At the r²SCAN+U level, CoAl4B2O10 (P21/c) (remark: without LO-TO splitting) shows a highest phonon wavenumber at q = 0 (without LO–TO splitting) of 1070 1/cm.
According to r²SCAN+rVV10, BaLaMnTe4 (P21/m) (remark: has imaginary modes; without LO-TO splitting) has a highest phonon wavenumber at q = 0 (without LO–TO splitting) of 229 1/cm.